Computed values

rev-vdW-DF2 gives the Ba-Ca-Pb compound BaCaPb in P4/nmm an E_f of -0.61 eV atom⁻¹.
PBEsol predicts that the Pd-Cu-Au compound PdCuAu3 in Cm has an E_f of -0.06 eV atom⁻¹.
HSE06 predicts that the Ca-Nb-Ir-Pt compound Ca2Nb4IrPt3 in Amm2 (remark: doubtful: it relaxed to a cell whose proportions differ from the given one's by over 8%) has an E_f of -0.46 eV atom⁻¹.
PBEsol predicts that La2Rh2Ga in Cmce has an E_f of -0.76 eV atom⁻¹.
MACE-MPA-0 (machine-learned potential) predicts that LaYAgZn in F-43m has an E_f of -0.30 eV atom⁻¹.
PBEsol predicts that Mg2MoWSe8 (magnesium molybdenum tungsten selenide) in P2 has an E_f of -0.43 eV atom⁻¹.
r2SCAN predicts that CuMg3S2Te2 in C2 (remark: doubtful: it includes the strain energy of another functional's geometry) has an E_f of -0.95 eV atom⁻¹.
PBEsol predicts that AlGa4P3Sb2 in Cm has an E_f of -0.27 eV atom⁻¹.
HSE06 predicts that LiAlSe2 in I-42d has an E_f of -1.25 eV atom⁻¹.
r²SCAN+rVV10 predicts that ordered Sn0.375Ge0.625Se in Cm has an E_f of -0.30 eV atom⁻¹.
HSE06 gives Ni15In4Sn in P4/mmm (remark: doubtful) an E_f of -0.14 eV atom⁻¹.
PBEsol gives CaScInO4 (calcium scandium indium oxide) in Cmc21 an E_f of -2.75 eV atom⁻¹.